{"formula": "NaCrSe2", "sg": "R-3m", "xc": "DFT-PBE", "maximum site-projected spin moment [μB]": 3.011, "measured": "ordered moment 2.3 μB (for Cr, neutron diffraction)"}
{"formula": "Fe3Pb2Ag2O6", "sg": "C2/m", "xc": "DFT-r2SCAN", "maximum site-projected spin moment [μB]": 3.390}
{"formula": "SrVBO4", "sg": "Ccc2", "xc": "DFT-r2SCAN", "maximum site-projected spin moment [μB]": 1.860}
{"formula": "CsCuVO4", "sg": "P31c", "xc": "DFT-r2SCAN", "maximum site-projected spin moment [μB]": 0.630}